Calculations on WPdSi [Pnma, #62] (cell parameters taken from TiPdSi) with DFT (PBEsol) yield a mean distance to the closest neighbouring atom of 2.422 Å and an average W-site bond length (15 nearest neighbors) of 2.928 Å.

With DFT (PBEsol), we obtain for WCr₂PtN [P4/mmm, #123] a B0 of 272 GPa.